Relaxed structures from a DFT study of the Ga vacancy at the P core of the Lomer edge dislocation in GaP (F-43m)

They can include metastable forms and reference structures, such as a clean host or a free molecule. Learned potentials proposed many of the starting structures, and made any amorphous part.

The defect in the dipole's cell (Ga279P280, charge -1, net moment 2 μB), relaxed in r2SCAN:
559
Lattice="19.1433 -19.3605 -1.9294 19.1434 19.3605 1.9258 0 0 15.4207" pbc="T T T"
P 29.351 -4.726 -0.096
Ga 19.177 -17.295 -0.001
P 17.382 -15.851 0.003
P 21.192 -15.913 -0.002
Ga 19.665 -11.765 -0.002
Ga 23.5 -11.804 -0.002
Ga 15.911 -11.675 -0.003
Ga 12.147 -11.515 -0.002
P 25.492 -10.461 -0.002
P 21.599 -10.386 -0.003
P 10.208 -10.258 -0.001
P 14.077 -10.264 -0.002
P 17.82 -10.335 -0.003
Ga 8.288 -6.422 0.001
Ga 12.122 -6.421 -0.002
Ga 15.876 -6.308 -0.004
Ga 19.601 -6.221 -0.003
Ga 23.472 -6.196 -0.007
Ga 27.413 -6.121 -0.009
Ga 31.29 -6.122 -0.007
P 10.206 -5.171 -0.001
P 6.46 -5.024 0.002
P 13.952 -5.023 -0.004
P 17.658 -4.84 -0.003
P 21.468 -4.827 -0.006
P 25.36 -4.767 -0.024
P 33.342 -4.767 -0.024
Ga 8.987 -1.199 0.001
Ga 11.418 -1.2 -0.001
Ga 5.325 -0.786 0.001
Ga 15.088 -0.788 -0.001
Ga 1.478 -0.707 0
Ga 18.937 -0.708 -0.001
Ga 22.816 -0.66 -0.008
Ga 35.887 -0.659 -0.01
Ga 29.352 -3.257 1.799
P 18.785 -18.643 1.924
Ga 17.592 -14.501 1.93
Ga 21.401 -14.548 1.926
P 23.41 -13.202 1.926
P 19.549 -13.131 1.927
P 15.835 -12.997 1.926
Ga 10.207 -8.97 1.927
Ga 14.072 -8.973 1.925
Ga 17.828 -8.996 1.924
Ga 21.61 -8.993 1.924
Ga 25.49 -9.027 1.927
Ga 29.351 -9.029 1.925
P 8.272 -7.709 1.928
P 12.143 -7.708 1.926
P 15.946 -7.623 1.924
P 19.693 -7.591 1.925
P 23.535 -7.611 1.921
P 27.411 -7.578 1.924
Ga 10.2 -3.895 1.927
Ga 6.564 -3.715 1.93
Ga 13.844 -3.713 1.923
Ga 17.473 -3.483 1.924
Ga 21.296 -3.45 1.92
Ga 25.242 -3.377 1.903
Ga 33.461 -3.378 1.903
P 8.452 -2.437 1.928
P 11.953 -2.439 1.927
P 4.913 -2.126 1.927
P 15.499 -2.126 1.925
P 19.285 -2.061 1.924
P 23.147 -2.03 1.918
P 35.555 -2.029 1.916
P 27.147 -1.92 1.883
P 31.556 -1.92 1.883
Ga 7.865 1.834 1.928
Ga 12.545 1.831 1.928
Ga 3.892 2.019 1.928
Ga 16.521 2.017 1.928
Ga 20.381 2.064 1.928
Ga 24.153 2.13 1.928
Ga 34.551 2.132 1.926
Ga 27.703 2.554 1.904
Ga 31.001 2.555 1.904
P 10.207 2.985 1.928
P 5.998 3.331 1.927
P 14.415 3.327 1.929
P 18.365 3.445 1.929
P 22.177 3.508 1.933
P 25.76 3.764 1.926
P 32.943 3.766 1.924
P 29.351 4.109 1.923
Ga 8.272 7.421 1.928
Ga 12.143 7.421 1.929
Ga 16.057 7.554 1.929
Ga 19.893 7.593 1.93
Ga 23.647 7.684 1.927
Ga 27.413 7.845 1.925
P 10.208 8.879 1.927
P 14.067 8.898 1.929
P 17.959 8.972 1.929
P 21.738 9.023 1.928
P 25.482 9.096 1.927
Ga 23.679 13.05 1.928
Ga 19.956 13.139 1.928
Ga 16.087 13.164 1.924
P 18.09 14.534 1.923
P 21.899 14.52 1.926
Ga 23.465 -6.205 3.849
Ga 27.391 -6.127 3.84
Ga 31.312 -6.127 3.841
P 25.363 -4.769 3.846
P 33.34 -4.769 3.846
P 29.351 -4.652 3.816
Ga 22.843 -0.674 3.847
Ga 35.859 -0.673 3.845
Ga 26.798 -0.601 3.828
Ga 31.905 -0.6 3.828
P 24.66 0.788 3.848
P 34.043 0.79 3.846
P 28.231 1.287 3.847
P 30.472 1.288 3.847
Ga 33.04 5.084 3.85
Ga 29.352 5.351 3.85
Ga 18.263 15.911 3.849
Ga 19.166 -17.301 3.852
P 17.364 -15.865 3.852
P 21.184 -15.918 3.852
Ga 19.665 -11.764 3.852
Ga 23.499 -11.805 3.853
Ga 15.91 -11.674 3.853
Ga 12.146 -11.514 3.854
P 25.493 -10.46 3.855
P 21.6 -10.384 3.852
P 10.208 -10.257 3.855
P 14.077 -10.263 3.853
P 17.82 -10.335 3.852
Ga 8.287 -6.42 3.856
Ga 12.123 -6.419 3.853
Ga 15.879 -6.307 3.851
Ga 19.605 -6.221 3.851
P 10.206 -5.17 3.855
P 6.458 -5.024 3.857
P 13.954 -5.022 3.851
P 17.663 -4.84 3.852
P 21.475 -4.825 3.85
Ga 8.987 -1.197 3.856
Ga 11.417 -1.198 3.854
Ga 5.316 -0.788 3.855
Ga 15.095 -0.789 3.853
Ga 1.461 -0.712 3.854
Ga 18.953 -0.713 3.852
P 7.425 0.511 3.854
P 12.988 0.507 3.855
P 3.517 0.67 3.854
P 16.896 0.668 3.854
P 20.773 0.716 3.853
Ga 10.207 4.456 3.856
Ga 6.157 4.717 3.855
Ga 14.255 4.714 3.857
Ga 18.156 4.81 3.857
Ga 21.967 4.857 3.86
Ga 25.663 5.082 3.851
P 8.25 5.969 3.855
P 12.165 5.968 3.856
P 16.147 6.155 3.857
P 20.009 6.227 3.858
P 23.724 6.362 3.855
P 27.421 6.566 3.854
P 31.282 6.567 3.852
Ga 14.069 10.333 3.858
Ga 17.948 10.365 3.855
Ga 21.729 10.363 3.856
Ga 25.485 10.387 3.855
P 16.024 11.749 3.852
P 23.611 11.735 3.856
P 12.148 11.782 3.854
P 19.865 11.768 3.855
Ga 22.084 15.878 3.853
P 20.272 17.3 3.851
P 18.785 -18.644 5.781
Ga 17.591 -14.502 5.775
Ga 21.4 -14.55 5.778
P 23.409 -13.204 5.778
P 19.549 -13.132 5.776
P 15.834 -12.997 5.779
Ga 10.207 -8.969 5.782
Ga 14.073 -8.972 5.78
Ga 17.83 -8.995 5.779
Ga 21.61 -8.994 5.779
Ga 25.494 -9.02 5.779
Ga 29.351 -9.029 5.78
P 8.271 -7.708 5.783
P 12.143 -7.707 5.781
P 15.947 -7.623 5.779
P 19.695 -7.59 5.78
P 23.537 -7.609 5.78
P 27.422 -7.56 5.78
Ga 10.2 -3.894 5.782
Ga 6.563 -3.715 5.785
Ga 13.845 -3.712 5.778
Ga 17.476 -3.483 5.78
Ga 21.299 -3.452 5.78
Ga 25.238 -3.379 5.78
Ga 33.465 -3.38 5.78
Ga 29.352 -3.243 5.78
P 8.451 -2.437 5.782
P 11.954 -2.439 5.781
P 4.91 -2.127 5.783
P 15.502 -2.127 5.781
P 19.29 -2.063 5.781
P 23.152 -2.032 5.781
P 35.549 -2.031 5.779
P 27.158 -1.93 5.78
P 31.545 -1.93 5.78
Ga 7.862 1.833 5.782
Ga 12.549 1.829 5.782
Ga 3.885 2.016 5.782
Ga 16.528 2.014 5.782
Ga 20.392 2.058 5.782
Ga 24.18 2.108 5.781
Ga 34.524 2.109 5.779
Ga 27.703 2.558 5.78
Ga 31.001 2.558 5.78
P 10.207 2.982 5.782
P 5.993 3.328 5.781
P 14.419 3.324 5.783
P 18.374 3.441 5.783
P 22.195 3.494 5.782
P 25.761 3.765 5.781
P 32.942 3.766 5.779
P 29.351 4.11 5.78
Ga 8.272 7.419 5.783
Ga 12.143 7.419 5.783
Ga 16.058 7.554 5.785
Ga 19.892 7.594 5.783
Ga 23.649 7.685 5.782
Ga 27.413 7.846 5.781
P 10.208 8.88 5.783
P 14.065 8.899 5.786
P 17.958 8.974 5.783
P 21.738 9.023 5.783
P 25.482 9.096 5.782
Ga 19.953 13.139 5.782
Ga 23.677 13.051 5.783
Ga 16.094 13.155 5.779
P 18.083 14.535 5.779
P 21.894 14.52 5.782
Ga 19.177 -17.296 7.707
P 17.381 -15.851 7.702
P 21.192 -15.914 7.706
Ga 19.664 -11.766 7.705
Ga 23.499 -11.805 7.704
Ga 15.911 -11.675 7.707
Ga 12.147 -11.515 7.709
P 25.493 -10.461 7.703
P 21.599 -10.385 7.706
P 10.208 -10.258 7.709
P 14.077 -10.264 7.707
P 17.82 -10.335 7.706
Ga 8.287 -6.421 7.711
Ga 12.123 -6.419 7.708
Ga 15.879 -6.307 7.706
Ga 19.605 -6.221 7.708
Ga 23.465 -6.206 7.711
Ga 27.391 -6.127 7.719
Ga 31.312 -6.127 7.72
P 10.206 -5.17 7.709
P 6.458 -5.024 7.712
P 13.954 -5.022 7.706
P 17.663 -4.84 7.708
P 21.476 -4.825 7.71
P 25.363 -4.769 7.714
P 33.34 -4.769 7.715
P 29.352 -4.652 7.745
Ga 8.987 -1.197 7.709
Ga 11.418 -1.198 7.707
Ga 5.316 -0.788 7.71
Ga 15.096 -0.79 7.708
Ga 1.461 -0.712 7.711
Ga 18.953 -0.713 7.71
Ga 22.843 -0.674 7.715
Ga 35.859 -0.673 7.713
Ga 26.798 -0.601 7.732
Ga 31.905 -0.6 7.732
P 7.425 0.511 7.709
P 12.988 0.506 7.71
P 3.517 0.67 7.71
P 16.897 0.668 7.71
P 20.773 0.716 7.71
P 24.66 0.788 7.714
P 34.043 0.789 7.712
P 28.231 1.287 7.713
P 30.472 1.287 7.713
Ga 10.207 4.455 7.709
Ga 6.157 4.716 7.708
Ga 14.256 4.713 7.71
Ga 18.157 4.808 7.709
Ga 21.967 4.857 7.705
Ga 25.663 5.082 7.711
Ga 33.04 5.083 7.709
Ga 29.352 5.351 7.71
P 8.249 5.968 7.709
P 12.165 5.967 7.709
P 16.148 6.153 7.71
P 20.01 6.226 7.708
P 23.724 6.362 7.709
P 27.421 6.566 7.708
P 31.282 6.567 7.706
Ga 14.065 10.34 7.71
Ga 17.948 10.364 7.71
Ga 21.727 10.364 7.71
Ga 25.485 10.387 7.71
P 23.61 11.736 7.71
P 12.137 11.801 7.71
P 16.022 11.75 7.71
P 19.863 11.769 7.71
Ga 18.259 15.909 7.709
Ga 22.08 15.878 7.709
P 20.267 17.298 7.708
P 18.807 -18.635 9.635
Ga 17.595 -14.499 9.633
Ga 21.404 -14.547 9.633
P 23.412 -13.201 9.633
P 19.552 -13.13 9.633
P 15.836 -12.996 9.635
Ga 10.207 -8.971 9.637
Ga 14.072 -8.973 9.634
Ga 17.829 -8.996 9.633
Ga 21.61 -8.994 9.634
Ga 25.49 -9.028 9.632
Ga 29.351 -9.029 9.635
P 8.272 -7.71 9.638
P 12.143 -7.709 9.635
P 15.946 -7.624 9.633
P 19.693 -7.592 9.634
P 23.535 -7.612 9.638
P 27.411 -7.578 9.635
Ga 10.2 -3.895 9.637
Ga 6.564 -3.715 9.64
Ga 13.844 -3.713 9.633
Ga 17.473 -3.483 9.636
Ga 21.296 -3.45 9.641
P 8.452 -2.437 9.636
P 11.953 -2.44 9.635
P 4.913 -2.126 9.638
P 15.5 -2.127 9.637
P 19.285 -2.062 9.638
P 23.147 -2.03 9.644
P 35.555 -2.029 9.642
Ga 7.865 1.834 9.636
Ga 12.546 1.83 9.636
Ga 3.891 2.018 9.636
Ga 16.522 2.016 9.636
Ga 20.382 2.063 9.636
Ga 24.153 2.13 9.634
Ga 34.55 2.131 9.632
P 10.207 2.983 9.636
P 5.997 3.33 9.635
P 14.415 3.326 9.638
P 18.366 3.444 9.637
P 22.177 3.508 9.631
P 25.76 3.764 9.636
P 32.943 3.765 9.634
P 29.351 4.109 9.637
Ga 8.272 7.419 9.635
Ga 12.143 7.419 9.636
Ga 16.058 7.553 9.636
Ga 19.893 7.592 9.636
Ga 23.647 7.684 9.637
Ga 27.412 7.845 9.636
P 10.208 8.88 9.636
P 14.065 8.899 9.634
P 17.959 8.972 9.637
P 21.738 9.023 9.637
P 25.481 9.095 9.636
Ga 19.953 13.139 9.638
Ga 23.677 13.051 9.639
Ga 16.094 13.154 9.641
P 18.083 14.535 9.639
P 21.894 14.52 9.637
Ga 25.242 -3.378 9.657
Ga 33.461 -3.378 9.657
P 27.147 -1.921 9.677
P 31.556 -1.921 9.677
Ga 27.703 2.554 9.656
Ga 31 2.554 9.656
Ga 29.352 -3.259 9.761
Ga 19.182 -17.292 11.563
P 21.196 -15.911 11.562
P 17.385 -15.848 11.563
Ga 19.665 -11.765 11.562
Ga 23.501 -11.804 11.561
Ga 15.912 -11.675 11.562
Ga 12.147 -11.516 11.564
P 25.492 -10.462 11.561
P 21.599 -10.386 11.562
P 10.208 -10.259 11.564
P 14.078 -10.264 11.562
P 17.821 -10.335 11.562
Ga 8.288 -6.422 11.566
Ga 12.122 -6.421 11.563
Ga 15.876 -6.309 11.561
Ga 19.601 -6.222 11.562
Ga 23.472 -6.197 11.566
Ga 27.414 -6.121 11.567
Ga 31.29 -6.121 11.569
P 10.206 -5.171 11.564
P 6.46 -5.024 11.567
P 13.952 -5.023 11.561
P 17.659 -4.841 11.563
P 21.468 -4.827 11.566
P 25.36 -4.767 11.584
P 33.342 -4.768 11.584
Ga 8.987 -1.199 11.564
Ga 11.418 -1.201 11.562
Ga 5.325 -0.786 11.565
Ga 15.088 -0.788 11.563
Ga 1.478 -0.707 11.565
Ga 18.937 -0.708 11.564
Ga 22.816 -0.66 11.57
Ga 35.887 -0.659 11.568
Ga 26.705 -0.587 11.635
Ga 31.997 -0.587 11.635
P 7.43 0.513 11.564
P 12.982 0.508 11.565
P 3.529 0.674 11.564
P 16.885 0.672 11.565
P 20.751 0.724 11.564
P 24.611 0.823 11.555
P 34.091 0.824 11.553
P 28.226 1.264 11.569
P 30.478 1.265 11.569
Ga 10.207 4.457 11.563
Ga 6.159 4.717 11.563
Ga 14.253 4.714 11.565
Ga 18.153 4.811 11.564
Ga 21.964 4.86 11.563
Ga 25.66 5.081 11.565
Ga 33.043 5.082 11.563
Ga 29.352 5.353 11.564
P 8.25 5.97 11.563
P 12.164 5.969 11.564
P 16.145 6.156 11.565
P 20.006 6.228 11.564
P 23.723 6.363 11.564
P 27.419 6.566 11.563
P 31.284 6.567 11.561
Ga 14.069 10.332 11.562
Ga 17.948 10.364 11.566
Ga 21.728 10.362 11.565
Ga 25.485 10.386 11.564
P 16.024 11.748 11.568
P 23.611 11.734 11.565
P 12.148 11.782 11.566
P 19.865 11.767 11.565
Ga 18.263 15.911 11.57
Ga 22.084 15.878 11.566
P 20.272 17.3 11.565
P 29.351 -4.725 11.658
P 18.808 -18.635 13.492
Ga 17.595 -14.498 13.492
Ga 21.405 -14.547 13.491
P 23.412 -13.201 13.49
P 19.552 -13.13 13.491
P 15.836 -12.996 13.491
Ga 10.207 -8.971 13.492
Ga 14.072 -8.973 13.49
Ga 17.829 -8.996 13.489
Ga 21.61 -8.993 13.49
Ga 25.493 -9.025 13.49
Ga 29.351 -9.026 13.491
P 8.272 -7.71 13.494
P 12.143 -7.709 13.491
P 15.946 -7.624 13.489
P 19.692 -7.591 13.49
P 23.535 -7.612 13.49
P 27.409 -7.582 13.49
Ga 10.199 -3.897 13.492
Ga 6.569 -3.716 13.495
Ga 13.838 -3.714 13.488
Ga 17.456 -3.483 13.49
Ga 21.258 -3.445 13.491
Ga 25.207 -3.3 13.49
Ga 33.496 -3.299 13.49
P 8.455 -2.436 13.492
P 11.95 -2.44 13.492
P 4.924 -2.124 13.493
P 15.489 -2.125 13.492
P 19.259 -2.058 13.492
P 23.087 -2.025 13.491
P 35.616 -2.024 13.49
P 27.075 -1.911 13.49
P 31.628 -1.912 13.491
Ga 7.867 1.835 13.492
Ga 12.544 1.831 13.492
Ga 3.895 2.02 13.492
Ga 16.518 2.018 13.492
Ga 20.377 2.066 13.492
Ga 24.149 2.133 13.492
Ga 34.555 2.134 13.489
Ga 27.707 2.553 13.491
Ga 30.997 2.554 13.49
P 10.207 2.986 13.492
P 6 3.331 13.491
P 14.413 3.327 13.494
P 18.362 3.447 13.493
P 22.174 3.511 13.492
P 25.761 3.763 13.491
P 32.942 3.764 13.489
P 29.351 4.112 13.49
Ga 8.273 7.421 13.491
Ga 12.142 7.421 13.492
Ga 16.057 7.554 13.492
Ga 19.892 7.593 13.493
Ga 23.647 7.684 13.492
Ga 27.412 7.844 13.491
P 10.208 8.879 13.492
P 14.066 8.898 13.492
P 17.959 8.972 13.494
P 21.738 9.023 13.493
P 25.481 9.095 13.492
Ga 23.679 13.049 13.493
Ga 19.956 13.138 13.492
Ga 16.088 13.163 13.496
P 18.09 14.534 13.495
P 21.899 14.519 13.493
Ga 26.705 -0.587 15.346
Ga 31.998 -0.586 15.346
P 7.43 0.513 15.42
P 12.982 0.508 15.421
P 3.529 0.674 15.42
P 16.885 0.672 15.421
P 20.751 0.724 15.421
P 24.611 0.823 15.428
P 34.092 0.825 15.426
P 28.226 1.264 15.412
P 30.478 1.265 15.412
Ga 10.207 4.458 15.421
Ga 6.159 4.718 15.42
Ga 14.253 4.715 15.421
Ga 18.153 4.811 15.421
Ga 21.964 4.86 15.422
Ga 25.66 5.081 15.417
Ga 33.043 5.082 15.415
Ga 29.352 5.353 15.417
P 8.251 5.971 15.42
P 12.164 5.97 15.421
P 16.145 6.156 15.422
P 20.006 6.228 15.422
P 23.723 6.363 15.42
P 27.419 6.566 15.419
P 31.284 6.567 15.418
Ga 14.066 10.335 15.421
Ga 17.948 10.365 15.421
Ga 21.728 10.363 15.421
Ga 25.485 10.386 15.42
P 16.024 11.747 15.421
P 23.612 11.735 15.421
P 12.15 11.779 15.42
P 19.865 11.768 15.421
Ga 18.3 15.916 15.419
Ga 22.1 15.877 15.42
P 20.299 17.303 15.419
